YTl (Cmcm)
functional: r2SCAN
formation enthalpy: -0.49 eV/atom

LiNiF3 (P1)
functional: r2SCAN+rVV10
formation enthalpy: -2.63 eV/atom